Task: estimate the DFT (LDA) result for TaNbO5 [Pmn21].
Answer: mean atomic volume 13.6 Å^3/atom

Task: estimate the AM05 result for Li2MgHg [P4/mmm].
Answer: mean atomic volume 18.6 Å^3/atom

Task: estimate the r²SCAN+rVV10 result for Sn6C5Ge [P3m1].
Answer: D(E) averaged from about 0.4 eV below to about 0.4 eV above E_F 0.165 states/eV per atom

Task: estimate the DFT-PBEsol result for C14 Mg2Y.
Answer: calculated VBM–CBM gap 0.00 eV

Task: estimate the vdW-DF result for La substituting for Ca in SrCaTi2O6 [I-42m] (1 in 4) (remark: doubtful).
Answer: total magnetic moment per cell 0.007 μ_B and largest local spin magnetic moment μ_spin 0.001 μ_B

Task: estimate the DFT-PBE result for a V_{Pd}× center in cubic Laves phase SrPd2 [Fd-3m] (palladium-rich, 24 atoms/cell) (remark: doubtful: it includes the strain energy of another functional's geometry).
Answer: defect formation energy 1.63 eV

Q: What does DFT-PBE give for the MnP-type iridium monosilicide(001) surface [Pnma] (slab thickness = 9.4 Å)?
A: The D(E) averaged from about 0.2 eV below to about 0.2 eV above E_F is 0.515 states/eV per atom.

Q: What does DFT-PBEsol give for TiNbN2 [I41/amd]?
A: The D(E) averaged from about 0.4 eV below to about 0.4 eV above E_F is 0.452 states/eV per atom.

Task: estimate the DFT-PBE result for a W_{Ti} center in HfZrTiN3 [P3m1] (1 out of 4).
Answer: D(E) averaged from about 0.4 eV below to about 0.4 eV above E_F 0.354 states/eV per atom

Task: estimate the DFT (LDA) result for Sn2Ge2S3Te [Pm].
Answer: polycrystalline shear modulus in the Voigt-Reuss-Hill approximation 25.08 GPa, E_VRH 62.28 GPa, largest normal-mode wavenumber at the simulation cell's Brillouin-zone center 299.1 1/cm and polycrystalline Poisson's ratio ν (Hill average) 0.242

Q: What does AM05 give for NbSiC2 [P3m1]?
A: The D(E) averaged from about 0.4 eV below to about 0.4 eV above E_F is 0.272 states/eV per atom.

Task: estimate the DFT-PBE result for an Al_{i}× center in dhcp aluminum (cell size N_atoms = 48) (remark: doubtful).
Answer: D(E) averaged from about 0.4 eV below to about 0.4 eV above E_F 0.442 states/eV per atom

Task: estimate the DFT-PBEsol result for a Sb_{Se} center in CdHgSeTe [R3m] (1 out of 7).
Answer: lattice parameter a 4.493 Å, lattice parameter c 21.83 Å, mean distance between the dopant and its 4 nearest neighbours 2.736 Å and lattice volume change on a per-atom basis 0.912 %

Q: What does DFT-PBE give for a neutral Zn-on-Ge antisite (site 2 of 2) in MgZnGe4O10 [Amm2] (48-atom cell)?
A: The total magnetic moment per cell is 2 μ_B and the largest local spin magnetic moment μ_spin is 0.310 μ_B.

Task: estimate the DFT (r2SCAN) result for GaAl2As2P [P3m1].
Answer: formation energy -0.60 eV per atom

Q: What does PBE+D3(BJ) give for Na5Li3F8 [I4/mmm]?
A: The reciprocal of the direction-averaged inverse hole effective mass is 2.397 m0.

Q: What does DFT (r2SCAN) give for rock-salt nickel oxide (remark: not the ground state)?
A: The net magnetic moment μ is 1.00 μB/atom.

Task: estimate the hybrid DFT (HSE06) result for the diamond-cubic germanium(001) surface (slab thickness 10.1 Å, H-passivated).
Answer: ionization energy 5.11 eV

Q: What does HSE06@PBE give for anatase hafnium oxide?
A: The calculated VBM–CBM gap is 6.29 eV.
In experiments on HfO2 (phase not stated), the band gap is 5.68 eV.

Task: estimate the DFT-PBEsol result for a Zr_{Ti} center (site 1 of 2) in Ti3TaSi8 [Cm] (1 out of 6).
Answer: lattice parameter a 7.074 Å, unit-cell edge length b 7.165 Å, lattice parameter c 7.027 Å, mean distance between the dopant and its 10 nearest neighbours 2.730 Å and lattice volume change on a per-atom basis 1.977 %

Q: What does PW91 give for a V_{W}× center (site 1 of 2) in WSiC2 [P3m1] (-0.5% biaxial strain in the (0001) plane of the ordered structure, 32-atom supercell)?
A: The D(E) averaged from about 0.4 eV below to about 0.4 eV above E_F is 0.356 states/eV per atom.

Task: estimate the DFT-PBEsol result for the CdZnSe2(11-20) surface [P3m1] (slab thickness = 4.1 Å).
Answer: specific surface energy 0.27 J m⁻²

Q: What does DFT-PBE give for a Sb_{Ca} center in Li3CaMnN3 [R-3] (1 out of 4)?
A: The lattice parameter a is 5.754 Å, the lattice parameter c is 18.59 Å, the mean distance between the dopant and its 6 nearest neighbours is 2.504 Å and the lattice volume change on a per-atom basis is 1.624 %.

Task: estimate the BLYP result for TaVTi2O8 [Immm].
Answer: net magnetic moment μ 0.17 μB/atom

Task: estimate the DFT-PBEsol result for InGa5N6 [Cm].
Answer: calculated VBM–CBM gap 1.05 eV

Task: estimate the DFT (LDA) result for a Mo_{W} center in NbWSe4 [P-3m1] (1 out of 6).
Answer: D(E) averaged from about 0.4 eV below to about 0.4 eV above E_F 0.387 states/eV per atom

Q: What does vdW-DF-C09 give for YSc3InN5 [Cm]?
A: The reciprocal of the direction-averaged inverse hole effective mass is 0.608 m0.

Task: estimate the HSE06@PBE result for an ultrathin sheet of SnGeSSe [Pmc21] (1-layer) (remark: doubtful).
Answer: ionization energy 5.21 eV

Task: estimate the vdW-DF-C09 result for the MnP-type nickel monosilicide(100) surface (slab thickness = 7.8 Å) (remark: doubtful).
Answer: D(E) averaged from about 0.2 eV below to about 0.2 eV above E_F 0.546 states/eV per atom

Task: estimate the DFT (LDA) result for a neutral Cu interstitial in MoSiC2 [P63mc] (32-atom cell, from the pure elements) (remark: doubtful: it includes the strain energy of another functional's geometry).
Answer: defect formation energy 0.69 eV

Q: What does DFT-PBEsol give for the Ti2WGe6(001) surface [C222] (slab thickness = 20.1 Å)?
A: The nearest-neighbor distance averaged over all atoms is 2.609 Å, the z_max − z_min of the slab's atomic positions is 18.05 Å and the shortest interatomic distance d_min is 2.561 Å.

Task: estimate the PBEsol+D3(BJ) result for InGaAl2O6 [Cm] (remark: doubtful: it includes the strain energy of another functional's geometry).
Answer: formation energy -2.31 eV per atom